We ran r²SCAN+rVV10 on rescaled r²SCAN geometries on an interstitial N atom (Nᵢ) in Pd (space group Fm3̄m) (lowest-energy site, N referenced to NH₃ with H₂ as by-product) (remark: the same calculation in r2SCAN missed its lab check on heats of solution; run without spin, though r2SCAN would give the crystal moments) and found that its solution energy E_sol excluding zero-point energy is 2.19 eV and its dissolution energy with r2SCAN zero-point correction is 1.75 eV. When the reaction Rh(CH2CHCHCH2)(Cp)* → Rh(cyclo[CCHCHCHCH])(CH2CHCHCH2)* + H* on Rh(111) is calculated with optB88-vdW//rev-vdW-DF2 (remark: the same calculation in rev-vdW-DF2 missed its lab check), the E_TS − E_IS, with the adsorbed reactant as initial state is 0.58 eV and the transition-state level on the energy profile, with the gas-phase reactant as zero is -2.22 eV. We ran DFT-PBEsol on Co incorporated on the Mo sublattice (Co_{Mo}) in C11b MoSi₂ (remark: not checked against measurements) and found that its lowest principal value of the force dipole tensor (positive when it dilates the crystal) is -6.7 eV, its intermediate eigenvalue of the elastic dipole tensor (positive for lattice expansion) is -4.5 eV and its P_1 (elastic dipole principal values ordered P_1 ≥ P_2 ≥ P_3, positive for dilatation of the crystal) is -4.5 eV. When Ta_3/CH₃–Si(111) (one CH₃ on each top-layer Si atom) (lowest in energy among the heaped or upright isomers) is calculated with r²SCAN+rVV10 (remark: may include a change of the surface itself), the shortest intracluster Ta–Ta distance is 2.48 angstrom, the minimum distance to surface H atoms is 1.92 angstrom, the Bader net charge on the supported cluster (positive = electron-deficient) is 1.20 e, the net spin magnetisation of the cluster by Hirshfeld partitioning is 1.0 μB and the E_adh (vs. isolated cluster at its as-adsorbed geometry, positive if bound) is 1.79 eV. We ran transition-state theory on optB88-vdW//r²SCAN+rVV10 (no better than guessing on published processes) on the initial uptake of (1-ethyl-1,4-cyclohexadiene)(ethylbenzene)ruthenium after the inhibitor pyridine (100 Pa; a full layer wherever it stays) on bare TiN(100) against amorphous SiO₂ terminated by 4.1 OH per nm² (precursor pressure at the surface 10 Pa) (remark: r2SCAN+rVV10 missed its lab check on sticking probabilities; first steps on ideal surfaces, not a film's selectivity; one patch of a glass that a learned potential made; the reference surface relaxed to a lower form; the slab has a lower form; this approach missed its lab check on selectivity; uptake on SiO2 is rough; uptake on TiN(100) may be too low) and found that its log₁₀(r(TiN(100))/r(SiO₂)), T = 150 °C is -68.8. When the etch step (*O)3SiCl + HCl(g) → (*O)2SiCl2 + *OH (HCl breaking the Si-O back bond) on OH-terminated SiO₂(101) (α-cristobalite, single silanols, 4.9 OH nm⁻²) (1.63 nm² supercell) is calculated with r²SCAN+rVV10 (remark: so low a frequency is only rough), the TS imaginary frequency (lower bound) is 57 cm⁻¹. We ran ωB97M-V//ωB97X-D3(BJ) on the gas-phase dissociative electron attachment e⁻ + Zr(tBu)Cl3 → ZrCl3 + tBu⁻ (remark: not checked against measurements) and found that its 0 K thermochemical threshold energy is 2.75 eV. We ran r²SCAN+rVV10//rev-vdW-DF2 on the reaction CH2NC(CH3)NC* + O* → CHNC(CH3)NC* + OH* on Ir(111) (remark: the same calculation in rev-vdW-DF2 missed its lab check) and found that its E_TS − E_IS, with the reactants adsorbed separately as the initial state is 1.08 eV. When a Br substitutional (Br_{Ge}) in Ge (defect charge +1, concentration 1e20 cm⁻³, carrier-phonon scattering not included) is calculated with HSE06 (partly with r²SCAN force constants) + T-matrix and Boltzmann transport (remark: the same calculation in r2SCAN missed its lab check on dopants that give free carriers; rough, as its electronic state depends on the k-points; rough, as an atom is too loosely held to be harmonic), the κ_L (300 K, boundary MFP 20 nm) is 6.40 W m⁻¹ K⁻¹, the κ_L (300 K, boundary MFP 100 nm) is 10.9 W m⁻¹ K⁻¹ and the κ_L (300 K, boundary MFP 1000 nm) is 16.4 W m⁻¹ K⁻¹. We ran RPBE//rev-vdW-DF2 on C5H5 adsorbed on Ni(111) (0.85 nm² surface supercell) (remark: not checked against measurements) and found that its mean formation energy per adsorbate at 1.2 per nm², against CH₄(g) and H₂(g) is 6.11 eV, its mean formation energy per adsorbate at 2.4 per nm², against CH₄(g) and H₂(g) is 6.44 eV and its mean formation energy per adsorbate at 3.5 per nm², against CH₄(g) and H₂(g) is 6.83 eV. When the ligand redistribution ZnCl₂(g) + SiH₂Cl₂(g) → ZnHCl(g) + SiHCl₃(g) is calculated with r²SCAN-D4//ωB97X-D3(BJ) (remark: not checked against measurements), the 298 K reaction enthalpy is 12.8 kJ/mol. We ran optB88-vdW//rev-vdW-DF2 on atomic Cu adsorbed on Al-terminated θ-CuAl2(001) precovered with 2.7 Al per nm² (1.46 nm² surface supercell) (remark: the same calculation in rev-vdW-DF2 missed its lab check on clean surfaces) and found that its ΔE_form vs. Cu(s) is -0.17 eV. When the reaction O-[C3H9Si]* + Mo(NtBu)2(NMe2)2 → O-Mo(NtBu)2(NMe2)* + [C3H9Si]NMe2 (Mo(NtBu)2(NMe2)2 = bis(tert-butylimido)bis(dimethylamido)molybdenum) at a full inhibitor layer of (dimethylamino)trimethylsilane (bound by SiMe3(NMe2) + H* → SiC3H9* + C2H7N; 2.7 per nm²), less one molecule per cell, on amorphous Al2O3 with 7.2 OH per nm² (1.11 nm² cell) is calculated with ωB97M-V//r²SCAN+rVV10 (remark: not checked against measurements; crowded by its periodic images; one patch of a glass that a learned potential made; the slab has a lower form), the energy barrier with respect to the adsorbed state is 1.52 eV. We ran rev-vdW-DF2 on the reaction MoHCp(CO)3* → MoHCp(CO)2* + CO* on Mo(110) (remark: this method missed its lab check; it probably has a faster way to split) and found that its E_TS − E_IS, with the adsorbed reactant as initial state is 0.03 eV and its transition-state level on the energy profile, with the gas-phase reactant as zero is -5.45 eV. When carbon adatom on the silicon-terminated NiSi₂(111) surface is calculated with r²SCAN+rVV10//rev-vdW-DF2 (remark: the same calculation in rev-vdW-DF2 missed its lab check), the formation energy w.r.t. CH₄(g) + H₂(g) is 3.69 eV. We ran DFT-r2SCAN on a Ga atom (bonded to 3 O and 2 H; to 4 O without the defect; 1.69 Å from the defect) at an O vacancy holding two H (charge 0; as two H on metals; the missing O was bonded to 2 Ga and 1 Zn; nearest metals Ga at 1.7 Å, Ga at 1.9 Å, Zn at 2.0 Å, Zn at 3.8 Å and In at 3.9 Å) in amorphous InGaZnO4 (remark: not checked against measurements; a learned potential made the glass; with the core hole its sign may differ) and found that its Ga 1s binding energy shift in the initial-state approximation, relative to the Ga mean in the pristine film is 0.68 eV and its Ga 1s BE shift (initial state only, same atom, defective minus pristine) is 0.57 eV. When boron-doped wurtzite AlN (6.25% of cation sites) (σ = 0, single SQS configuration, Al₄₅B₃N₄₈) is calculated with DFT-HSE06 (remark: this method missed its lab check), the calculated electronic band gap (counting any defect levels) is 5.7 eV. We ran DFT (LDA) on polar Pca2₁ HfO₂ with cation-site La and anion-site F fractions of 3.12% and 1.56% respectively (zero external stress, single Hf₃₁LaO₆₃F SQS cell, concerted ferroelectric switching via tetragonal geometry) (remark: the same calculation in r2SCAN+rVV10 missed its lab check; the tetragonal structure is distorted; real films switch at far lower fields) and found that its intrinsic coercive field from the maximum slope of the switching path, forward is 21.2 MV/cm and its intrinsic E_c from the steepest slope of the path (backward) is 17.9 MV/cm. When one impact of a neutral 25 eV Ar atom on clean Cu(111) (normally incident, aimed 1.39 Å from one top-layer Cu atom and 1.43 Å from another, substrate temperature 0 K, depths relative to the highest substrate atom, negative above it) is calculated with r²SCAN molecular dynamics (remark: one trajectory, not a mean), the potential energy gain after 36.6 fs is 13.77 eV, the potential energy gain after 78.4 fs is 11.24 eV, the potential energy gain after 111.6 fs is 14.34 eV, the potential energy gain after 140.1 fs is 13.88 eV, the potential energy gain after 168.5 fs is 11.12 eV and the potential energy gain after 192.2 fs is 10.25 eV. We ran scalar-relativistic ωB97M-V on the H + C system (two neutral atoms in free space) (unrestricted formalism, lowest electronic state obtained) (remark: unlike r2SCAN's) and found that its net number of unpaired electrons at 0.5 Å is 1, its net number of unpaired electrons at 0.6 Å is 1, its net number of unpaired electrons at 0.7 Å is 1 and its net number of unpaired electrons at 0.8 Å is 1. When As on Pb's site in tetragonal PbTiO3 (space group P4mm) is calculated with DD-RSH-CAM, the nearest-neighbour distance d_NN of As (neighbour: O), charge +1 is 1.92 angstrom, the displacement of As from the lattice site in charge state +1 is 0.66 angstrom, the nearest-neighbour distance d_NN of As (neighbour: O), charge 0 is 1.90 angstrom, the displacement of As from the lattice site in charge state 0 is 0.67 angstrom, the nearest-neighbour distance d_NN of As (neighbour: O), charge -1 is 1.79 angstrom and the displacement of As from the lattice site in charge state -1 is 0.75 angstrom. When aqueous C7H6NO4⁺ (singlet, protonated at carboxyl O ×2 and ring N; ligand, in any protonation state: dipicolinate) is calculated with B3LYP-D4/C-PCM with no outer waters, the highest harmonic vibrational frequency is 3685 cm⁻¹. We ran DFT-r2SCAN on N incorporated on the O sublattice (N_{O}) in C-type Dy₂O₃ and found that its Bader charge of the N atom in charge state +3 is -0.19 e, its Bader charge of the N atom in charge state +2 is -0.64 e, its Bader charge of the N atom in charge state 0 is -1.39 e and its Bader charge of the N atom in charge state -1 is -1.84 e. When a surface Hf atom (bonded to 6 O, and to Cl of the adsorbate; 3.3 Å below the adsorbate-free surface's top heavy atom) beside intact adsorbed SiMe3Cl on amorphous HfO₂ with 6.7 OH groups/nm² (adsorbate coverage of 0.84 per nm²) is calculated with PBEsol ΔSCF on r²SCAN+rVV10 geometries (remark: its lab check passed, but had no case like this; one small patch, and a learned potential made the glass; less sure for a transition metal in a compound), the binding energy offset of the hafnium 4f7/2 photoemission peak from the substrate's own peak is 0.24 eV. We ran PBEsol + dilute-defect thermodynamics on a missing Si atom (v_{Si}) in SiZr₂ (space group I4/mcm) (remark: the same calculation in r2SCAN missed its lab check on diffusion in compounds) and found that its Arrhenius formation energy at 300 °C at exact stoichiometry is 2.44 eV, its effective formation energy at 300 °C with 0.2 at.% excess Si is 4.06 eV and its effective formation energy at 300 °C with 0.2 at.% excess Zr is 0.40 eV. When the gas-phase silylation Rh(acac)(cod) + Si2H6 → Rh(SiH3)(cod) + SiH3OC(CH3)(CHC(CH3)(O)) (acac: acetylacetonate, cod: 1,5-cyclooctadiene) is calculated with ωB97M-V//ωB97X-D3(BJ) (remark: not checked against measurements; a far lower saddle may exist), the enthalpy of the singlet transition state for step 2 of 2 relative to the separated reactants at 298 K is 28.1 kJ/mol. We ran B2GP-PLYP-D3(BJ)//ωB97X-D3(BJ) on the gas-phase ion-pair formation e⁻ + nPrCHO → CH3CH2CHCHO⁺ (rearranged) + H⁻ + e⁻ (parent molecule: butanal) (remark: not checked against measurements) and found that its 0 K thermochemical threshold energy is 10.02 eV. We ran optB86b-vdW on a vertical heterostructure of one BN monolayer on one polar α-In₂Se₃-type In₂Te₃ monolayer (√3×√3 on 1×1 cells, rotated by 30°, the polar layer strained to fit, as the polar layer's dipole switches from away from BN to toward it) (remark: not checked against measurements) and found that its ΔE/A is 0.31 meV/Å², its shift of the electrostatic potential in the vacuum above relative to that in the vacuum below is 1.651 V, its change in valence band offset (BN VBM minus polar-layer VBM) is -0.810 eV and its change in the atom-averaged electrostatic potential difference V(BN) − V(polar layer) is 0.802 V. We ran HSE06 + one-dimensional multiphonon theory on a missing Si atom (v_{Si}) in 3C-CSi (net magnetization 1 μB (q = +1), 0 μB (q = 0)) (remark: the same atoms are lower as another defect; may be a broken-symmetry spin state; the spin is unsure; such values missed their lab check badly, and real capture can be far faster) and found that its hole capture cross-section σ_p at 300 K via direct multiphonon emission, defect charge q = 0 before capture is 1.3e-14 cm², its hole capture cross-section σ_p at 150 K via direct multiphonon emission, defect charge q = 0 before capture is 1.9e-14 cm², its hole capture cross-section σ_p at 450 K via direct multiphonon emission, defect charge q = 0 before capture is 9.5e-15 cm², its hole capture coefficient C_p at 300 K by direct multiphonon capture, initial charge state 0 is 1.1e-07 cm³/s and its E_a(σ_p) near 300 K, q = 0 before capture is -0.02 eV. We ran harmonic transition-state theory on optB88-vdW//rev-vdW-DF2 on Al(CH₃)₂ClF(ads) + TiF₃(ads) → Ti(CH₃)F₃(ads) + Al(CH₃)ClF(ads) on Al-terminated γ-TiAl(110) (remark: the same calculation in rev-vdW-DF2 missed its lab check on barriers; the saddle is only one stage's, and another may be higher; the barrier may be too low, as DFT didn't follow the whole path; DFT didn't follow the whole path) and found that its log10 of the forward rate constant in s⁻¹ at 200 °C, per site at unit coverages is 5.2, its log10 of the forward rate constant in s⁻¹ at 300 °C, per site at unit coverages is 6.4, its log10 of the forward rate constant in s⁻¹ at 400 °C, per site at unit coverages is 7.1 and its log10 of the reverse rate constant in s⁻¹ at 300 °C, per site at unit coverages is 2.7. When a Zn atom (neighbours O at 1.94, 1.96, 1.98 and 2.06 Å; nearest metal Zn at 2.92 Å; 2.43 Å from the defect) at interstitial H (charge +1; as a hydroxyl; nearest metals Zn at 2.4 Å, Zn at 2.5 Å, In at 2.5 Å, Zn at 2.5 Å and Ga at 2.6 Å) in amorphous In-Ga-Zn oxide (In:Ga:Zn = 5:1:6) is calculated with HSE06 on r²SCAN geometries (remark: such values missed their lab check; a learned potential made the glass; the sign means little, as η is near 1), the nuclear quadrupole coupling constant C_Q of ⁶⁷Zn is -15.8 MHz and the quadrupolar asymmetry is 0.94. We ran r²SCAN+rVV10 on the short-circuited Pt/BaTiO₃/Pt heterostructure (tetragonal P4mm film, all layers (001)-oriented) (16 cation planes thick, ending in TiO2 below and BaO above, fcc Pt strained to fit the film, abrupt single-domain model, polarized toward the top interface, planes counted from the interface that the polarization points away from) (remark: not checked against measurements) and found that its plane-resolved DOS at E = E_F in cation plane no. 13 is 0.00060 per eV per cation, its plane-resolved DOS at E = E_F in cation plane no. 14 is 0.00013 per eV per cation, its plane-resolved DOS at E = E_F in cation plane no. 15 is 0.0098 per eV per cation and its plane-resolved DOS at E = E_F in cation plane no. 16 is 0.015 per eV per cation.